{"compound": "HfTiGe (hafnium titanium germanide)", "space_group": "P4/nmm, #129", "system": "neutral Ti on the Hf site (TiHf), 24-atom supercell, referenced to the pure elements", "method": "GGA-PBEsol", "formation enthalpy [eV]": 0.38}
{"compound": "intermetallic RuRh2Pt", "space_group": "I4/mmm, #139", "system": "Pt-site Zn (ZnPt), Zn doping level: 12.5%", "method": "LDA", "near-Fermi-level density of states (DOS, window half-width ≈ 0.4 eV) [states/eV per atom]": 1.148}
{"compound": "YBiSe (yttrium bismuth selenide)", "space_group": "P4/nmm, #129", "method": "r²SCAN", "remark": "doubtful", "near-Fermi-level density of states (DOS, window half-width ≈ 0.2 eV) [states/eV per atom]": 0.018}
{"compound": "intermetallic Pd4NiIn5", "space_group": "P4/mmm, #123", "method": "HSE", "computed Eg [eV]": 0.00}
{"compound": "Zr4TaN4 (zirconium tantalum nitride)", "space_group": "I4/m, #87", "system": "(001) slab, 4.6 Å thin film", "method": "GGA-PBEsol", "specific surface energy [J/m2]": 1.77}
{"compound": "Sr2InNbO6", "space_group": "P21/c", "system": "Ge substituting for Nb, 1 in 4", "method": "HSE", "computed width of the largest electronic gap close to EF [eV]": 4.196, "computed highest occupied to lowest unoccupied eigenvalue gap [eV]": 0.675, "M_tot per cell [Bohr magnetons]": 1, "max. atomic spin moment ms [Bohr magnetons]": 0.237}
{"compound": "C2MoN2Zr3", "space_group": "Cm, #8", "system": "(010) slab, 8.0 Å thin film", "method": "GGA-PBEsol", "specific surface energy [J/m2]": 2.85}
{"compound": "Ir", "space_group": "R-3m, #166", "system": "(11-20) slab, 10.8 Å thin film", "method": "r2SCAN+SOC", "remark": "doubtful: it includes the strain energy of another functional's geometry", "specific surface energy [J/m2]": 2.97}
{"compound": "ZrCoSi (zirconium cobalt silicide)", "space_group": "Pnma, #62", "system": "(100) slab, 6.4 Å thin film", "method": "vdW-DF-cx", "near-Fermi-level density of states (DOS, window half-width ≈ 0.2 eV) [states/eV per atom]": 0.808}
{"compound": "chalcopyrite AgGaS2", "method": "r²SCAN", "enthalpy of formation [eV/atom]": -0.64, "measured": "formation enthalpy -302.8 kJ/mol (298 K, EMF)"}
{"compound": "intermetallic V2CoPd", "space_group": "P4/mmm, #123", "system": "(110) slab, 7.4 Å thin film", "method": "WC", "work function [eV]": 4.13}
{"compound": "Y4PtAl3", "space_group": "Pmm2", "system": "Ga substituting for Pt, 1 in 4", "method": "r2SCAN+SOC", "ΔE_sub [eV]": 1.26}
{"compound": "C2N3Nb3V2", "space_group": "P3m1, #156", "system": "neutral vanadium vacancy (Vac(V)) (next to 3 C and 3 N), 40 atoms/cell", "method": "r²SCAN", "mean outward relaxation of the nearest neighbours around the defect [Å]": 0.144, "largest atomic shift in the host crystal [Å]": 0.170}
{"compound": "intermetallic Co5Pd", "space_group": "P-3m1, #164", "system": "(11-20) slab, 7.6 Å thin film", "method": "HSE", "remark": "doubtful: the cells may be in different spin or electronic states, so their differences needn't come from the stated change", "near-Fermi-level density of states (DOS, window half-width ≈ 0.2 eV) [states/eV per atom]": 0.190, "spin polarisation in the vicinity of the Fermi level [%]": 19.19, "max. atomic spin moment ms [Bohr magnetons]": 2.311}
{"compound": "Bi3OSe3", "space_group": "P6_3/m, #176", "system": "O-site H (HO), 1/4 substitution", "method": "GGA-PBEsol", "remark": "doubtful", "near-Fermi-level density of states (DOS, window half-width ≈ 0.4 eV) [states/eV per atom]": 0.387}
{"compound": "Fr2GeP2", "space_group": "Ibam, #72", "method": "EV93", "mean high-frequency relative permittivity": 5.363, "n∞ (orientational average)": 2.316}
{"compound": "CaC12", "space_group": "P6/mmm", "system": "sheet, 1 layer", "method": "r2SCAN+D3(BJ)", "mean distance to the closest neighbouring atom [Å]": 1.527, "thickness between the outermost atoms [Å]": 4.606, "lattice parameter a [Å]": 4.286}
{"compound": "intermetallic CaAg2In", "space_group": "P6_3/mmc, #194", "method": "SevenNet-l3i5 (machine-learned potential)", "volume [Å^3/atom]": 23.7}
{"compound": "CdI2-type Te2Ti", "system": "Ti-site Ge (GeTi), Ge doping level: 5.56%", "method": "r2SCAN-L", "near-Fermi-level density of states (DOS, window half-width ≈ 0.4 eV) [states/eV per atom]": 0.460}
{"compound": "AgGa3La2Pd2Pt2", "space_group": "I2_12_12_1, #24", "method": "GGA-PBEsol", "volume [Å^3/atom]": 19.3}
{"compound": "AuBiOS", "space_group": "Cmme, #67", "system": "Bi-site Si (SiBi), 1/8 substitution", "method": "HSE", "near-Fermi-level density of states (DOS, window half-width ≈ 0.4 eV) [states/eV per atom]": 0.089}
{"compound": "intermetallic Ca2ZrPd9", "space_group": "P4/mmm, #123", "system": "neutral Zr on the Ca site (ZrCa), 24 atoms/cell", "method": "LDA", "near-Fermi-level density of states (DOS, window half-width ≈ 0.4 eV) [states/eV per atom]": 0.645}
{"compound": "CaAu6Si2", "space_group": "P4/mmm", "method": "r²SCAN", "near-Fermi-level density of states (DOS, window half-width ≈ 0.4 eV) [states/eV per atom]": 0.282}
{"compound": "Ti2MoAlC2 (titanium molybdenum aluminum carbide)", "space_group": "P6_3mc, #186", "system": "neutral Al on the Ti site (AlTi) (3-fold site), 48-atom supercell, referenced to the pure elements", "method": "PET-MAD-S 1.6 (machine-learned potential)", "formation enthalpy [eV]": 1.49}